When W3TaS8 (space group Pmm2, No. 25) (under 2 GPa pressure) is calculated with r²SCAN+D3(BJ), the electronic density of states near the Fermi level (within about 0.4 eV) is 0.199 states/eV per atom.